Simulation summary

## SnS2, nanosheet, bilayer, one layer rotated by 180°, S directly above S
PBE+D3(BJ) results
lattice constant a: 3.654 Å
mean distance to the nearest neighbour: 2.579 Å
height between the outermost atoms: 9.583 Å
spacing of the two layers' centres: 6.614 Å

## Cd2AsI, sheet, two layers, turned 180°, I over As
PBE+D3(BJ) results
lattice constant a: 4.499 Å
mean distance to the nearest neighbour: 2.690 Å
height between the outermost atoms: 12.03 Å
spacing of the two layers' centres: 7.891 Å

## SnBiSbTe4, nanosheet
rVV10 results
lattice constant a: 4.439 Å
mean distance to the nearest neighbour: 3.131 Å
height between the outermost atoms: 11.38 Å

## In2Te3, nanosheet, parallel bilayer, Te-on-Te stacking
PBE+D3(BJ) results
lattice constant a: 4.211 Å
mean distance to the nearest neighbour: 2.932 Å
height between the outermost atoms: 17.82 Å
spacing of the two layers' centres: 10.77 Å

## ZrSe2 (space group P-3m1)
PBE+D3(BJ) results
lattice constant a: 3.737 Å
lattice constant c: 6.033 Å
density: 5.672 g/cm³
mean distance to the nearest neighbour: 2.686 Å
mean distance from Zr to its 6 nearest neighbours: 2.686 Å
observed: a = 3.77, c = 6.138 Å (octahedral, metal-rich sample), density 5.47 g/cm³

## ordered In0.5Ga0.5S, nanosheet, 180°-twisted bilayer with S in the hollow position
PBE+D3(BJ) results
lattice constant a: 3.724 Å
mean distance to the nearest neighbour: 2.443 Å
height between the outermost atoms: 12.82 Å
spacing of the two layers' centres: 7.880 Å

## LaCeCl6 (space group #174)
PBE results
lattice constant a: 7.608 Å
lattice constant c: 4.303 Å
density: 3.786 g/cm³
mean distance to the nearest neighbour: 2.931 Å
mean distance from Cl to its 11 nearest neighbours: 3.302 Å

## ZrSiN2O (space group Cc)
PBE results
lattice constant a: 10.16 Å
lattice constant b: 5.719 Å
lattice constant c: 5.390 Å
density: 3.465 g/cm³
mean distance to the nearest neighbour: 1.744 Å
β of the conventional cell: 91.43 °